Calculated properties

Compound & Symmetry & System & Method & Remark & Result \\
\hline
Hf5C4N & C2/m & (110) surface, 12.3 Å film & WC & - & electronic DOS in a window of about ±0.2 eV centered on the Fermi energy 0.253 states/eV per atom \\
PdBa$_2$Ge & - & (11$\bar{2}$0) slab, slab thickness of about 9 Å, indexed in the ordered cell, Pd atoms nearest the surface replaced with Ni & GAM & - & electron work function 2.60 eV \\
TaMoSiC3 & P3m1 & Ge substituting for C (next to 3 Mo and 1 Ta), 1 in 12 & TM & doubtful: the average over energy may be far from the value at the Fermi level itself, and can even change the other way & electronic DOS in a window of about ±0.4 eV centered on the Fermi energy 0.325 states/eV per atom \\
K4CdBi2 & R-3m & (11-20) surface, 12.2 Å film & N12-SX & - & electron affinity χ 2.14 eV \\
FeTi2Si2 & P4/mbm & (100) surface, 12.0 Å film & r²SCAN & doubtful & calculated band gap 0.00 eV \\
In$_2$Se & P$\bar{3}$m1 & - & HSE06 & - & calculated band gap 0.00 eV \\
Sb4Te3 & C2/m & As substituting for Sb (site 4 of 4), 1 in 24 & HSE06+D3(BJ) & - & ΔE$_{sub}$ 0.43 eV \\
Ir$_2$NpSi$_2$ & Cmme & - & LDA & not the ground state & electronic DOS in a window of about ±0.4 eV centered on the Fermi energy 1.724 states/eV per atom; spin polarization near the Fermi level 69.46 %; largest local spin magnetic moment μ$_{spin}$ 3.292 μ_B \\